## WPt2Se4Te2 in C2/m
optPBE-vdW results
ΔH_f: -0.15 eV/atom

## intermetallic TiTa2W5 in I4/mmm
WC results
remark: doubtful: it includes the strain energy of another functional's geometry
ΔH_f: -0.07 eV/atom